1. Be2Si2PAs3 (C2): SevenNet-l3i5 (machine-learned potential) bulk modulus 89 GPa
2. V4N (Pm-3m, no. 221), at the lattice parameters of Mn4N: SevenNet-0 (machine-learned potential) bulk modulus 531 GPa
3. ZnMn6GeN2 (P4/mmm, no. 123): MACE-MPA-0 (machine-learned potential) bulk modulus 126 GPa
4. Lu2GeSe (R-3m, no. 166), at the lattice parameters of Lu2SiSe: PET-OMat-S (machine-learned potential) bulk modulus 71 GPa